DFT results

Formula; Symmetry; Theory; Bulk modulus B_0 [GPa]; experimental value
Ru; Fm-3m; r2SCAN; 334; Ru (hcp, P63/mmc): bulk modulus = 320.8 GPa
ScNb2B6; P6/mmm; r2SCAN; 265; -
Lu3As2S; P-3m1; HSE06; 88; -
Co5Pt; Cmmm; EAM (force field); 182; -